Calculated properties

## OH-terminated amorphous HfO$_2$ (6.7 OH nm⁻²), reaction O-[C4H12NSi]* + Hf(MeCp)2Me(OMe) → O-Hf(MeCp)2(OMe)* + [C4H12NSi]Me (Hf(MeCp)2Me(OMe) = methoxo(methyl)bis(methylcyclopentadienyl)hafnium) at a full inhibitor layer of bis(dimethylamino)dimethylsilane (bound by SiMe2(NMe2)2 + H* → SiC4H12N* + C2H7N; 1.7 per nm²), less one molecule per cell,, 1.19 nm² supercell, gas pressure 10 Pa
transition-state theory on HSE06-D3(BJ)//r2SCAN+rVV10 results
remark: not checked against measurements; an unconfirmed saddle; one patch of a glass that a learned potential made; other bonds change too; with estimated vibrations
log10(net TOF / s⁻¹) at 150 °C, without competing reactions: -28.7
log10(net TOF / s⁻¹) at 250 °C, without competing reactions: -21.5
log10(net TOF / s⁻¹) at 350 °C, without competing reactions: -18.5

## bare (111) face of copper, reaction RuO4 → RuO3* + O* at a full inhibitor layer of methanethiol (bound by MeSH → CH3S* + ½ H2; 6.1 per nm²), 1.48 nm² supercell, gas pressure 10 Pa
transition-state theory on r2SCAN+rVV10 results
remark: not checked against measurements; the adsorbed precursor is ionized, so this holds only at about one per cell; with estimated vibrations
log10(net TOF / s⁻¹) at 150 °C, without competing reactions: 4.3
log10(net TOF / s⁻¹) at 250 °C, without competing reactions: 4.3
log10(net TOF / s⁻¹) at 350 °C, without competing reactions: 4.1

## amorphous SiO2 with 4.1 OH per nm², reaction O-H* + Hf(NMe2)4 → O-Hf(NMe2)3* + HNMe2 (Hf(NMe2)4 = tetrakis(dimethylamido)hafnium) at a full inhibitor layer of 1,2,4-triazole (bound by triazole + OH* → C2H2N3* + H2O; 3.4 per nm²), less one molecule per cell,, 1.45 nm² cell, gas at 10 Pa
transition-state theory on optB88-vdW//r2SCAN+rVV10 results
remark: not checked against measurements; from a constrained structure, not a true saddle; one patch of a glass that a learned potential made; the slab has a lower form; with estimated vibrations
log10(net TOF / s⁻¹) at 150 °C, without competing reactions: 4.1
log10(net TOF / s⁻¹) at 250 °C, without competing reactions: 4.1
log10(net TOF / s⁻¹) at 350 °C, without competing reactions: 4.0

## bare Ru(0001), reaction RuCp2 → C10H9Ru* + H* (by C-H scission; RuCp2 = bis(cyclopentadienyl)ruthenium) at a full inhibitor layer of (dimethylamino)trimethylsilane (bound by SiMe3(NMe2) → SiC5H14N* + ½ H2; 1.9 per nm²), 1.57 nm² cell, gas at 10 Pa
transition-state theory on r2SCAN+rVV10 results
remark: not checked against measurements; an unconfirmed saddle; assumes that the H is carried off; the inhibitors move aside, over an unknown barrier; with estimated vibrations
log10(net TOF / s⁻¹) at 150 °C, without competing reactions: 4.2
log10(net TOF / s⁻¹) at 250 °C, without competing reactions: 4.2
log10(net TOF / s⁻¹) at 350 °C, without competing reactions: 4.0

## H/Si(100)-(2×1) at one H per dimer atom, reaction Si-H* + Ru(EtCp)2 → Si-Ru(EtCp)* + EtCpH (Ru(EtCp)2 = bis(ethylcyclopentadienyl)ruthenium) at a full inhibitor layer of butylphosphonic acid (bound by BuPO3H2 + H* → PC4H10O3* + H2; 5.1 per nm²), less one molecule per cell,, 1.18 nm² supercell, gas pressure 10 Pa
transition-state theory on r2SCAN+rVV10 results
remark: not checked against measurements; a structure isn't fully relaxed; a surface atom is drawn up, over an unknown barrier; from a constrained structure, not a true saddle; its electronic state is in doubt; other bonds change too; the final products' energy is unknown; with estimated vibrations
log10(net TOF / s⁻¹) at 150 °C, without competing reactions: -76.8
log10(net TOF / s⁻¹) at 250 °C, without competing reactions: -62.8
log10(net TOF / s⁻¹) at 350 °C, without competing reactions: -53.2

## bare (110) face of tungsten, reaction HfCl4 → HfCl3* + Cl* at a full inhibitor layer of (dimethylamino)dimethyl(octyl)silane (bound by SiMe2(nOct)(NMe2) → SiC11H26N* + CH3*; 1.3 per nm²), 1.48 nm² supercell, gas pressure 10 Pa
transition-state theory on optB88-vdW//r2SCAN+rVV10 results
remark: not checked against measurements; from a constrained structure, not a true saddle; the product can fall back, so it assumes a further step that takes 1 s; the top may be a constrained point on the way into the layer; with estimated vibrations
log10(net TOF / s⁻¹) at 150 °C, without competing reactions: -0.2
log10(net TOF / s⁻¹) at 250 °C, without competing reactions: -1.2
log10(net TOF / s⁻¹) at 350 °C, without competing reactions: -3.2

## OH-terminated amorphous Al$_2$O$_3$ (7.2 OH nm⁻²), reaction O-H* + Mo(NtBu)2(NMe2)2 → O-Mo(NtBu)2(NMe2)* + HNMe2 (Mo(NtBu)2(NMe2)2 = bis(tert-butylimido)bis(dimethylamido)molybdenum) at a full inhibitor layer of ethanol (bound by EtOH + OH* → C2H5O* + H2O; 5.4 per nm²), 1.11 nm² supercell, gas pressure 10 Pa
transition-state theory on optB88-vdW//r2SCAN+rVV10 results
remark: not checked against measurements; a surface atom is drawn up, over an unknown barrier; an unconfirmed saddle; crowded by its periodic images; one patch of a glass that a learned potential made; the separated products may be too high; the slab has a lower form; with estimated vibrations
log10(net TOF / s⁻¹) at 150 °C, without competing reactions: -24.0
log10(net TOF / s⁻¹) at 250 °C, without competing reactions: -20.5
log10(net TOF / s⁻¹) at 350 °C, without competing reactions: -18.1

## beta-Si$_3$N$_4$ (0001) with 6.0 OH and 6.0 NH groups per nm², reaction O-H* + HfCpCl3 → O-Hf(C5H5)Cl2* + HCl (HfCpCl3 = trichloro(cyclopentadienyl)hafnium), 1.50 nm² supercell, gas pressure 10 Pa
transition-state theory on optB88-vdW//r2SCAN+rVV10 results
remark: r2SCAN+rVV10 missed its lab check on sticking probabilities; includes a surface proton's move; the slab has a lower form
log10(net TOF / s⁻¹) at 150 °C, without competing reactions: 0.7
log10(net TOF / s⁻¹) at 250 °C, without competing reactions: 0.3
log10(net TOF / s⁻¹) at 350 °C, without competing reactions: -0.1
log10(net TOF / s⁻¹) at 450 °C, without competing reactions: -0.3